Simulation summary

GGA-PBE gives rhombohedral CdPbSSe(11-20) surface (R3m, no. 160) (8.3 Å film) a surface formation energy of 0.2 J m⁻².

PET-MAD-S 1.6 (machine-learned potential) gives hexagonal MoVN₂(11-20) surface (P-6m2, no. 187) (4.2 Å film) a surface formation energy of 2.8 J m⁻².

PET-OMat-S (machine-learned potential) gives L21 FeRu₂Si(110) surface (4.2 Å film) a surface formation energy of 2.2 J m⁻².

r²SCAN predicts that the (11-20) surface of Al4P2AsSb (R3m) (8.1 Å film) has a surface formation energy of 0.7 J m⁻².

r²SCAN predicts that rhombohedral Cd₅SeTe₄(010) surface (R3m, no. 160) (9.1 Å film) (remark: doubtful: it includes the strain energy of another functional's geometry) has a surface formation energy of 0.3 J m⁻².

SCAN gives tetragonal SnPbTe₂(110) surface (P4/mmm, no. 123) (9.6 Å film) (remark: doubtful: it includes the strain energy of another functional's geometry) a surface formation energy of 0.3 J m⁻².

GGA-PBEsol predicts that rhombohedral PdPtK₄(11-20) surface (R-3m, no. 166) (8.0 Å film) has a surface formation energy of 0.3 J m⁻².

PET-MAD-S 1.6 (machine-learned potential) gives a (110) slab of InP (indium phosphide) (8.3 Å film) a surface formation energy of 0.7 J m⁻². Experimentally, it has a surface energy of 0.86 J/m² ((110) face, fracture surface energy).

MACE-MPA-0 (machine-learned potential) predicts that the (001) surface of moganite (SiO2) (C2/c) (13.7 Å film) has a surface formation energy of 1.9 J m⁻². In experiments on SiO2 (amorphous), the mean surface energy is 0.27 J/m² (surface enthalpy).

SevenNet-l3i5 (machine-learned potential) predicts that trigonal Al₅GaN₆(10-10) surface (P31m, no. 157) (9.4 Å film) has a surface formation energy of 2.2 J m⁻².

GGA-PBEsol predicts that the (001) surface of FeB-type TiSi (Pnma) (7.4 Å film) has a surface formation energy of 2.7 J m⁻².

PET-OMat-S (machine-learned potential) predicts that the (100) surface of TaW2Mo2 (C2/m) (6.5 Å film) has a surface formation energy of 3.4 J m⁻².

SevenNet-l3i5 (machine-learned potential) predicts that rhombohedral Al₃Ir(11-20) surface (R-3m, no. 166) (4.3 Å film) has a surface formation energy of 1.3 J m⁻².

PET-OMat-S (machine-learned potential) predicts that trigonal In₃NiPd(11-20) surface (P3m1, no. 156) (4.4 Å film) has a surface formation energy of 0.8 J m⁻².

RPBE predicts that rock-salt scandium nitride(110) surface (Fm-3m, no. 225) (7.9 Å film) (remark: doubtful: it includes the strain energy of another functional's geometry) has a surface formation energy of 2.6 J m⁻².

GGA-PBE predicts that rhombohedral InGaAsBi(11-20) surface (R3m, no. 160) (6.6 Å film) (remark: doubtful: it includes the strain energy of another functional's geometry) has a surface formation energy of 0.4 J m⁻².